crystal & symmetry & case & method & remark & result \\
\hline
otherwise H-passivated (110) surface of Ge & - & band of the bend of GeH bonded to three Ge (4 modes per cell) at the reacting site after the step SiH2Cl2(g) → SiHCl2* + H* (at two bonded surface atoms (bare Ge and bare Ge)), slab model with a cell area of 1.4 nm² & DFT-PBEsol & the product may have lower forms & harmonic freq. (intensity-weighted avg.) 539 cm⁻¹ \\
gas-phase reaction AlMe3(OMe2) → AlMe3 + Me2O & - & - & PBE0-D3(BJ) & this method missed its lab check & reaction enthalpy for bond cleavage at 298 K 78.1 kJ mol⁻¹; ΔS$_{rxn}$ at 298 K and 1 bar 162 J/(mol K) \\
Si & No. 194 & substitutional carbon atom occupying the silicon site at the (0001) stacking fault of type I3 (T2), 0 charge state, referenced to the corresponding site in the bulk & r2SCAN (VASP) & not checked against measurements & E$_{site}$ at d = 1.2 Å from the fault center (hexagonal layer) -0.021 eV; segregation energy in a cubic-stacked layer 2.0 Å from the fault centre -0.055 eV; segregation energy in a cubic-stacked layer 4.3 Å from the fault centre -0.055 eV; E$_{site}$ at d = 5.1 Å from the fault center (hexagonal layer) -0.005 eV; E$_{site}$ at d = 13.8 Å from the fault center (hexagonal layer) 0.000 eV \\
second transition state in the aqueous cleavage of the Si-P bond of SiH2(OH)-PH2 (a cluster model of phosphorus-doped silicon) by water & - & 3 further explicit waters, in pure water, associative path; at this point: Si-P breaks and 3 H transfers & B3LYP-D4/C-PCM & - & Si-P bond distance (bond to the leaving group) 2.553 angstrom; unsigned wavenumber of the imaginary mode 508 cm⁻¹ \\
aqueous cleavage of the Ga-N bond of [Ga(OH)3-NH2]⁻ (a cluster model of GaN in an alkali) by HF with H3O⁺ & - & 1 M pre-complexed etchant, +3 explicit H2O, new metal-ligand bond forms first & r2SCAN-D4/SMD//B3LYP-D4 & this method missed its lab check; includes the metal's uptake of water; the metal may hold too few waters & relative Gibbs energy of the pre-reactive complex (25 °C, separated reactants as zero) -122.5 kJ mol⁻¹; first transition-state free energy referenced to the reactants at infinite separation (gallium–fluorine bond formation, 25 °C) -112.3 kJ mol⁻¹; relative Gibbs energy ΔG of the intermediate (bond uncleaved, incoming non-water group bound to the metal, 25 °C, separated reactants as zero) -138.7 kJ mol⁻¹; Gibbs free energy of TS2 (Ga–N bond cleavage) relative to the separated reactants at 25 °C -104.9 kJ mol⁻¹; G$_{rel}$ of the product complex (25 °C, reference: infinitely separated reactants) -145.1 kJ mol⁻¹ \\
Os(acac)3 crystal & - & hypothetical P21/c molecular crystal with the packing of its Ru counterpart, primitive cell with Z = 4, disorder represented by an ordered model & r2SCAN-D4//rev-vdW-DF2 & the same calculation in rev-vdW-DF2 missed its lab check on differences between like compounds & static sublimation energy without vibrational contributions 136.9 kJ mol⁻¹; estimated sublimation enthalpy ΔH$_{sub}$ at 298 K (static ΔE$_{sub}$ − 2RT) 131.9 kJ mol⁻¹; D4 dispersion contribution to the static sublimation energy 83.0 kJ mol⁻¹ \\
Si$_2$H$_6$(a) → SiH$_3$SiH$_2$(a) + H(a) on Si-terminated t-MoSi$_2$(112) predosed to a coverage of 19.4 Mo atoms/nm² & - & periodic surface cell of 1.24 square nanometres & RPBE//rev-vdW-DF2 & the surface itself rearranges; the layer rearranges into a lower form than its reference; an adsorbed state may be short-lived; it may split as it lands; only an estimate, as no saddle converged & energy barrier for the surface reaction from the adsorbed initial state 0.05 eV \\
CH$_3$NCH–ScSi(010) adsorption system (scandium/silicon surface termination, Miller indices in the c < a < b setting) & - & - & r2SCAN+rVV10//rev-vdW-DF2 & the same calculation in rev-vdW-DF2 missed its lab check & energy of formation from CH$_4$(g), NH$_3$(g) and H$_2$(g) 2.12 eV \\
elementary reaction Al(C$_2$H$_5$)$_3$* → Al(C$_2$H$_5$)$_2$* + C$_2$H$_5$* on the Al-terminated (001) surface of θ-phase CuAl$_2$ with copper preadsorbed at 21.9 atoms/nm² & - & periodic surface cell of 1.46 square nanometres & r2SCAN+rVV10//rev-vdW-DF2 & the same calculation in rev-vdW-DF2 missed its lab check on clean surfaces' barriers; the layer has a lower arrangement that the search missed; the surface itself rearranges; counts from the reactant's rearranged layer; the layer is metastable & saddle-point energy with respect to the gaseous reactant -2.11 eV; transition-state energy relative to that on the clean surface, both referenced to the gas phase -0.82 eV \\
gaseous hydrogen selenide (H2Se) & - & Se atom (bonded to 2 H), free molecule & r2SCAN on r2SCAN+rVV10 geometries & - & ground-state Bader charge of Se 0.14 e; Bader charge of Se with the core hole (hole charge included) 0.35 e \\
half-Heusler MgPtSb & - & - & r2SCAN with spin–orbit coupling & not checked against measurements & ρ₀ × λ, isotropic constant electron mean free path 12.5 ×10⁻¹⁶ Ω m² \\
wurtzite AlN & - & Al-site Ca (CaAl), charge -1, atom: N with 3 Al at 1.82 to 1.83 Å and 1 Ca at 2.19 Å, 2.2 Å from the defect & HSE06 ΔSCF on r2SCAN geometries & such values missed their lab check & N 1s core-level shift relative to the perfect crystal -1.50 eV \\